According to DFT-PBEsol, Pt₄SO₃ in I-42m has an enthalpy of formation of -0.34 eV per atom.
According to TPSS, ZrP₂O₆F₂ in P-3m1 (under biaxial strain of +1% in the (0001) plane) has a calculated band gap Eg of 4.30 eV.
At the DFT (LDA) level, Cr₂TiMo₃V₆ in Immm (remark: doubtful: it includes the strain energy of another functional's geometry) shows an enthalpy of mixing ΔH_mix from the Fm-3m end members V₂MoCr and V₂MoTi of 7.531 meV per atom.
According to MACE-MPA-0 (machine-learned potential), Pt₃MoMg₂ in P4/mmm has a bulk modulus B of 168 GPa.